Crystal  Space group  System  Functional  Remark  Result
amorphous oxide with a metal composition of In:Ga:Zn = 2:3:1  -  O atom (neighbours Ga at 1.91 Å (which has 4 O), In at 2.10 Å (5 O), In at 2.17 Å (6 O), Zn at 2.19 Å (5 O); 2.64 Å from the defect) at an O vacancy holding one H (charge -1; as H on metal; the missing O was bonded to 1 In, 2 Ga and 1 Zn; nearest metals Ga at 1.6 Å, Ga at 1.8 Å, Zn at 2.5 Å, In at 2.8 Å and Ga at 3.3 Å)  r²SCAN  not checked against measurements; a learned potential made the glass; metals trap two of the electrons, and in HSE06 such forms are almost never as stable as charge +1; without the cell's charged background, about 0.2 eV higher per unit of positive charge; with the core hole its sign may differ  initial-state O 1s core-level shift (CLS) from the mean O binding energy in the defect-free film -0.82 eV; initial-state contribution to the O 1s binding energy shift, referenced to the same atom with no defect present -1.09 eV
amorphous SiO2 with 4.1 OH/nm²  -  band of the Si-O stretch of OH bonded to Si (the lower in wavenumber of 2 such; one mode per cell) at the reacting site after the step O-H* + O-Hf(OH)3* → (O)2Hf(OH)2* + H2O (earlier: HfCl4 binds at O-H and loses Cl as HCl, then H2O replaces the grafted group's Cl with OH, releasing HCl (three times)), 1.5 nm² cell  r²SCAN+rVV10  one small patch, and a learned potential made the glass; the product may have lower forms  avg. bond length (stretching bonds) 1.595 angstrom; bond-parallel Cartesian force constant k∥ between the two bonded atoms 31.9 eV/Å²; contribution of the assigned motion to the band 78 %
α-aluminum(III) oxide  -  zinc-silicon pair (ZnAl–SiAl), charge -1, spin 1/2, about C1 symmetry, nucleus: Al with 6 O at 1.84 to 1.97 Å, 3.37 Å from the atom with the most spin  HSE06  this charge is never the stable one  ²⁷Al quadrupolar coupling constant 2.62 MHz; η 0.45; Voronoi spin population of the atom 0.005 electrons; PAW-sphere s spin population of the atom 0.002 electrons; p-orbital spin population in the atom's PAW sphere 0.002 electrons; d-projected spin magnetization within the atom's PAW sphere 0.001 electrons
gaseous VOBr3  -  name: tribromooxovanadium  binary-encounter-Bethe (BEB) theory on G0W0 levels//ωB97X-D3(BJ)  not checked against measurements  100 eV total electron ionisation (EI) cross-section 16.2 Å²; 200 eV total electron ionisation (EI) cross-section 12.7 Å²; 500 eV total electron ionisation (EI) cross-section 7.38 Å²; 1000 eV total electron ionisation (EI) cross-section 4.46 Å²
(0001)-oriented β-Si3N4 with 6.0 NH2 and 6.0 NH surface species per nm²  -  band of the umbrella of CH3 bonded to C (mixed with the wag of CH2 bonded to C and N; 2 modes per cell) at the reacting site before the step N-Hf(NH2)(NEtMe)2* + NH3 → N-Hf(NH2)2(NEtMe)* + HNEtMe (earlier: Hf(NEtMe)4 binds at N-H and loses NEtMe as HNEtMe, then NH3 replaces the grafted group's NEtMe with NH2, releasing HNEtMe), 1.5 nm² cell  r²SCAN+rVV10  not checked against measurements  integrated IR absorption intensity per cell, polarised along the surface normal 0.4 km/mol
amorphous oxide with a metal composition of In:Ga:Zn = 4:1:1  -  O atom (bonded to 4 In; 3.49 Å from the defect) at interstitial H (charge -1; as a hydroxyl; nearest metals Zn at 2.5 Å, In at 2.5 Å, In at 2.7 Å, In at 2.8 Å and In at 3.0 Å)  r²SCAN  not checked against measurements; a learned potential made the glass; metals trap two of the electrons, and in HSE06 such forms are almost never as stable as charge +1; includes a lasting rearrangement of the glass; without the cell's charged background, about 0.2 eV higher per unit of positive charge; with the core hole its sign may differ  initial-state O 1s core-level shift (CLS) from the mean O binding energy in the defect-free film 0.20 eV; initial-state contribution to the O 1s binding energy shift, referenced to the same atom with no defect present 0.18 eV
CH3OH on CO-precovered Mo(110) (12.5 CO/nm²)  -  1.12 nm² cell  rev-vdW-DF2  this method missed its lab check on clean surfaces  adsorption energy E_ads (negative = bound) -0.50 eV; adsorption energy penalty vs. the clean surface (positive = weaker binding) 0.34 eV
transition state of the gas-phase protolysis TiCpCl3 + CH3OH → Ti(CH3O)Cl3 + CpH  -  singlet path  ωB97X-D3(BJ)  -  length of the breaking Ti–C bond 2.45 angstrom; Mayer bond order of the breaking Ti–C bond 0.71; length of the breaking H–O bond 1.23 angstrom; Mayer bond order of the breaking H–O bond 0.40; length of the forming Ti–O bond 1.90 angstrom; Mayer bond order of the forming Ti-O bond 0.71
gaseous CH4  -  name: methane  binary-encounter-Bethe (BEB) theory on G0W0 levels//ωB97X-D3(BJ)  this method missed its lab check  peak electron-impact total ionization cross section (TICS) 3.53 Å²
amorphous oxide with a metal composition of In:Ga:Zn = 1:4:1  -  O atom (bonded to 1 In, 1 Ga and 1 Zn; 2.67 Å from the defect) at an O vacancy holding one H (charge -1; as H on metal; the missing O was bonded to 3 Ga; nearest metals Ga at 1.6 Å, Ga at 1.7 Å, Ga at 2.1 Å, Ga at 3.4 Å and Ga at 3.5 Å)  r²SCAN  such values missed their lab check; a learned potential made the glass; metals trap two of the electrons, and in HSE06 such forms are almost never as stable as charge +1  electric quadrupole coupling constant C_Q of the O-17 nucleus 5.33 MHz; quadrupole asymmetry parameter η 0.54
wurtzite aluminium nitride  -  nitrogen-yttrium pair (N_i–Y_Al), charge +1, spin 1, about C1 symmetry, nucleus: Y with 6 N at 2.14 to 2.64 Å, part of the defect, 2.31 Å from the atom with the most spin  r²SCAN on HSE06 geometries  -  Voronoi spin population of the atom 0.047 electrons
isolated Mn_ad on Ru(0001) (biaxial tension, ε = 1.5%)  -  -  transition-state theory on PBEsol with r²SCAN+rVV10's prefactor  not checked against measurements  hopping rate per path in the easiest direction at 25 °C 2.8e+08 s⁻¹; hopping rate per path in the easiest direction at 100 °C 1.7e+09 s⁻¹; hopping rate per path in the easiest direction at 250 °C 1.4e+10 s⁻¹; hopping rate per path in the easiest direction at 400 °C 4.3e+10 s⁻¹
zirconium boride (ZrB2)  P6/mmm  O bound to the Zr vacancy, O next to 2 B, including the vacancy's formation, O taken from O2 gas, removed Zr referred to the pure element  r²SCAN  not checked against measurements  solution energy without ZPE correction 4.81 eV; solution energy E_sol including zero-point energy 4.86 eV
AlSb (F-43m) with Sn on 6.25% of the Al sites (1.1×10²¹ cm⁻³)  -  periodic array of neutral dopants, at the undoped r2SCAN+rVV10 lattice, no spin-orbit coupling  HSE06 on r²SCAN geometries  not checked against measurements; its carriers are neither clearly free nor bound  energy shift of the top of the valence band on doping, with the cores of the host atoms lined up -0.042 eV; spectral weight PKm(k) of the valence band edge state 98 %; Sn contribution to the valence band maximum 1.8 %
the reaction AlH(CH3)2* → Al(CH3)2* + H* on Al/Sc-terminated Al3Sc(111) precovered with 5.2 I per nm²  -  1.16 nm² cell  harmonic transition-state theory on RPBE//rev-vdW-DF2  the layer rearranges into a higher form than its reference, and a lower one may exist  log₁₀(k_−1/s⁻¹), reverse step, per site with θ = 1 for each reacting adsorbate, T = 300 °C 10.7
I transfer from adsorbed SiCl3I to the Ni/Si-terminated NiSi(010) surface (unit cell with b < a < c) to give SiCl3* and I*  -  -  harmonic transition-state theory on r²SCAN+rVV10//rev-vdW-DF2  the same calculation in rev-vdW-DF2 missed its lab check on barriers  decadic logarithm of the forward rate coefficient in s⁻¹ at 200 °C 9.1; decadic logarithm of the forward rate coefficient in s⁻¹ at 300 °C 9.7; decadic logarithm of the forward rate coefficient in s⁻¹ at 400 °C 10.1; log₁₀(k_−1/s⁻¹), reverse step, per site with θ = 1 for each reacting adsorbate, T = 300 °C -4.8; common logarithm of the reaction probability per molecule striking the surface from the gas at 300 °C -1.4
ordered Hf0.5Zr0.5O2  Pc  hydrogen-scandium pair (H_i–Sc_Hf), polar orthorhombic phase, Hf and Zr in alternate (001) planes, charge -2  r²SCAN  -  Bader charge on a single O atom at 2.7 Å from the defect centre -1.35 e; Bader charge on a single O atom at 3.1 Å from the defect centre -1.33 e; average net Bader charge of 2 oxygen atoms at a distance of 3.2 Å from the defect centre -1.33 e; Bader charge on a single O atom at 3.3 Å from the defect centre -1.35 e; average net Bader charge of 2 oxygen atoms at a distance of 3.4 Å from the defect centre -1.34 e; Bader charge on a single Hf atom at 3.8 Å from the defect centre 2.65 e
hydroxylated anatase TiO2(001), with 4.7 terminal OH per nm²  -  C atom (in C7H18NSi, which has no bond to the surface; bonded to 2 H and 2 C; one of 2 alike) of reacted trimethyl(pyrrolidino)silane (turned into C7H18NSi (with H from the slab, with no bond to the surface)), coverage 0.78 per nm²  PBEsol ΔSCF on r²SCAN+rVV10 geometries  not checked against measurements; the real surface's full reconstruction is left out; other products may be lower  core-level C 1s binding-energy shift (relative to C bonded to 2 H and 2 C in gaseous SiMe3(NC4H8)) 0.45 eV
MgZn7Se8  F-43m  Ru on Mg's site, an ordered alloy  DD-RSH-CAM  less sure for a partly filled d or f shell  acceptor ionization energy (0/-) 2.41 eV; trap depth Ec − Et (0/-) 0.79 eV
diamond(100)-(2×1), with one H on each dimer atom, after adsorbing 3.0 HCl per nm²  -  1.01 nm² cell  HSE06//r²SCAN+rVV10  a rebuilt layer, which a real surface needn't reach; r2SCAN+rVV10 missed its lab check on level shifts  change in vacuum level on surface modification, aligned to the potential in the slab interior 0.74 eV
an O vacancy near the interface of SiO2 on the polar faces of 4H-SiC  -  2.6 Å into the amorphous SiO2 from interface 2, the C face, (000-1), of 4H-SiC against SiO2, total charge 0, reaction: Si-Si + H2O → Si-OH + H-Si  r²SCAN+rVV10  one path at one site in one model; the reactants have a lower arrangement; not checked against measurements  EIS − E(site⁰) − E(H2O, gas) -0.29 eV
clean Ag(111)  -  etch step CHF3(g) → CHF2 (on 1 Ag) + F (on 3 Ag) (CHF3 breaking its C-F bond), 1.15 nm² cell  RPBE//r²SCAN+rVV10  not checked against measurements  activation barrier relative to the adsorbed state 2.07 eV; transition-state energy relative to the separated reactants 2.23 eV; reverse activation barrier, Ea,rev 0.56 eV; overall activation barrier (maximum energy increase from any state to a subsequent one) 2.23 eV
tungstia (WO3)  P21/c  substitutional nitrogen impurity at the oxygen site (NO), on the 4e site with 2 W neighbours at a mean 1.97 Å, in the growth that favours it most, with chemical potentials relative to the elements of -1.03 eV for N and -2.3 eV for O  r²SCAN with HSE06 band edges  not checked against measurements  defect formation energy ΔHD,q (q = +7, EF = EV) -5.46 eV; defect formation energy ΔHD,q (q = +3, EF = EV) -1.99 eV; defect formation energy ΔHD,q (q = +2, EF = EV) -0.34 eV; defect formation energy ΔHD,q (q = +1, EF = EV) 1.62 eV; defect formation energy ΔHD,q (q = 0, EF = EV) 3.23 eV; defect formation energy ΔHD,q (q = -1, EF = EV) 4.75 eV
amorphous In-Ga-Zn oxide (In:Ga:Zn = 3:1:1)  -  O atom (bonded to 3 In and 1 Zn; 2.91 Å from the defect) at an O vacancy holding one H (charge -1; as H on metal; the missing O was bonded to 2 In and 2 Zn; nearest metals Zn at 1.9 Å, In at 2.2 Å, In at 2.3 Å, Zn at 2.3 Å and Zn at 3.0 Å)  LAK on r²SCAN geometries  such values missed their lab check; a learned potential made the glass; it may ionize in a larger cell; metals trap two of the electrons, and in HSE06 such forms are almost never as stable as charge +1  electric quadrupole coupling constant C_Q of the O-17 nucleus 2.21 MHz
amorphous oxide with a metal composition of In:Ga:Zn = 1:1:4  -  O atom (bonded to 1 In and 3 Zn at 1.98 to 2.16 Å), defect-free, quenched sample 6  r²SCAN with semicore states  such values missed their lab check; a learned potential made the glass  electric quadrupole coupling constant C_Q of the O-17 nucleus -1.98 MHz
elemental silicon-I  -  cobalt-gallium pair (Co_i–Ga_Si), charge 0, spin 1, about C3v symmetry, nucleus: Ga with 4 Si at 2.35 to 2.45 Å and 1 Co at 2.43 Å, part of the defect, 2.43 Å from the atom with the most spin  HSE06  the isotropic part lacks core polarization  isotropic hf interaction constant a of ⁶⁹Ga 2.33 MHz; ⁶⁹Ga anisotropic hyperfine parameter b (A∥ = a + 2b) -4.58 MHz
bare h-La2O3(0001)  -  Si atom (bonded to 2 C and 2 N, and to O of the surface) of intact adsorbed SiMe2(NMe2)2, coverage 0.83 per nm²  r²SCAN ΔSCF on r²SCAN+rVV10 geometries  not checked against measurements  initial-state part of the Si 2p3/2 shift (relative to Si bonded to 2 N and 2 C in gaseous SiMe2(NMe2)2) 0.34 eV
wurtzite gallium mononitride  P63mc  manganese-lithium pair (MnGa–LiGa), charge +1, spin 1/2, about Cs symmetry, nucleus: Mn with 4 N at 1.72 to 1.83 Å, part of the defect and with the most spin  HSE06  transition-metal guests' couplings missed their lab check; the ground state is unsure; may not be the lowest state of this charge; may be spin-contaminated; the orbital term is left out, and may be large  A_iso(⁵⁵Mn) -150 MHz; ⁵⁵Mn anisotropic hyperfine coupling b (A∥ = a + 2b) -40.6 MHz
Si2N2O in the amorphous state  -  reaction Si-N + H2S → Si-SH + H-N of one molecule with one Si-N bond, at one 1.72 Å bond picked for a low transition state, with the attacked Si bonded to 1 O and 3 N, and the leaving N to 3 Si at angles of 87° and 122° to the bond  r²SCAN+rVV10  a learned potential made the glass  zero-point contribution to the precursor-state energy (referenced to the gas-phase molecule and pristine glass) 0.12 eV
H_i defect in amorphous In-Ga-Sn oxide, cation ratio In:Ga:Sn = 4:1:1  -  155-atom sample no. 4  DD-PBE0 + transition-state theory with r²SCAN prefactors  a learned potential made the glass; the activation energy is too high, to judge by measurements on In-Ga-Zn oxides  common logarithm of the defect's diffusion coefficient in cm² s⁻¹, charge state +1, 100 °C -21.1; common logarithm of the defect's diffusion coefficient in cm² s⁻¹, charge state +1, 200 °C -16.8; common logarithm of the defect's diffusion coefficient in cm² s⁻¹, charge state +1, 300 °C -14.0; common logarithm of the defect's diffusion coefficient in cm² s⁻¹, charge state +1, 400 °C -12.0
atomic O on the Si-terminated C49-TiSi2(021) surface  -  axes a < c < b, the most weakly bound atom of an adsorbed layer of 4.9 O atoms/nm² (4 per cell), with the others left on the surface, most stable site  rev-vdW-DF2  the real surface would probably be partly covered by its own adatoms  greatest distance moved by a host atom under the combined influence of the cell's O atoms 0.51 angstrom; total host strain energy E_strain from all O atoms in the cell 1.72 eV
amorphous In-Zn oxide (In:Zn = 1:1)  -  O atom (of a hydroxyl; neighbours In at 2.20 Å (which has 6 O), In at 2.22 Å (6 O), In at 2.37 Å (6 O); H at 1.020 Å; 1.02 Å from the defect) at interstitial H (charge -1; as a hydroxyl; nearest metals In at 2.5 Å, In at 2.5 Å, In at 2.7 Å, Zn at 2.8 Å and In at 2.9 Å)  r²SCAN ΔSCF  a learned potential made the glass; it may ionize in a larger cell; metals trap two of the electrons, and in HSE06 such forms are almost never as stable as charge +1; without the cell's charged background, about 0.2 eV higher per unit of positive charge  O 1s binding energy relative to the average for oxygen in the defect-free film 0.89 eV